An O atom (bonded to 4 In; 2.96 Å from the defect) at interstitial H (charge +1; as a hydroxyl; nearest metals In at 2.7 Å, In at 2.7 Å, In at 2.9 Å, Ga at 2.9 Å and In at 3.0 Å) in amorphous In-Ga-O with In:Ga = 1:1 was studied in r2SCAN meta-GGA (remark: not checked against measurements; a learned potential made the glass; without the cell's charged background, about 0.2 eV higher per unit of positive charge; with the core hole its sign may differ), where its initial-state O 1s core-level binding energy shift relative to the O average in the defect-free film equals 0.76 eV and its O 1s binding energy shift in the initial-state approximation, relative to the same atom without the defect equals 0.02 eV. The reaction [C4H9S]* + MoO2Cl2 → Cl* + [C4H9S]MoO2Cl* at a full inhibitor layer of butanethiol (bound by BuSH → C4H9S* + ½ H2; 5.7 per nm²), less one molecule per cell, on clean Ru(0001) (1.57 nm² periodic slab model) was studied in r2SCAN+rVV10 (remark: not checked against measurements; from a constrained structure, not a true saddle; the top may be a constrained point on the way into the layer), where its ΔE‡ relative to the separated reactants equals -0.15 eV.